gas-phase reaction S(OiPr)2 → SH(OiPr) + Me2CO / CCSD(T)//PBE0-D3(BJ) (remark: not checked against measurements) / activation enthalpy at 298 K (one step): 213.7 kJ/mol
amorphous InGaZnO4 (cooled at 270 K/ps), In atom (neighbours O at 2.00, 2.10, 2.12, 2.18 and 2.22 Å; nearest metal Ga at 3.06 Å; 2.76 Å from the defect) at interstitial H (charge +1; as a hydroxyl; nearest metals Zn at 2.5 Å, In at 2.8 Å, In at 2.8 Å, Ga at 3.0 Å and In at 3.1 Å) / r2SCAN (remark: not checked against measurements; a learned potential made the glass; without the cell's charged background, about 0.2 eV higher per unit of positive charge; with the core hole its sign may differ) / initial-state In 1s binding-energy shift (relative to its element's mean in the defect-free film): 0.11 eV / initial-state In 1s binding-energy shift (relative to the same atom without the defect): 0.58 eV
reaction C2H4(a) → CH2CH(a) + H(a) on δ-Ni2Si(100), Ni termination, b < a < c axis convention / rev-vdW-DF2 (remark: not checked against measurements) / reaction energy (each species adsorbed separately): 0.50 eV
gaseous BMe2(OMe), name: methoxydimethylborane / binary-encounter-Bethe (BEB) theory on Hartree-Fock orbitals with an ωB97M-V threshold (remark: not checked against measurements) / peak total electron-impact ionization cross section: 11.8 Å² / electron energy at the peak of the ionization cross section: 79 eV